Computed values

Calculations on RbSbF$_4$ (#5) (using the CsSbF$_4$ cell parameters) with DFT (LDA) yield a theoretical smallest direct gap of 4.406 eV.
With hybrid DFT (HSE06), we obtain for InSc3N4 (R3m) a theoretical smallest direct gap of 2.805 eV.
With HSE06+D3(BJ), we obtain for OBr2 (I41/amd) (at 0.5 GPa) a theoretical smallest direct gap of 1.641 eV.
With r²SCANh, we obtain for Zr$_2$TiPtS$_8$ (#10) ([010] axis strained uniaxially by +1.2%) a theoretical smallest direct gap of 1.468 eV.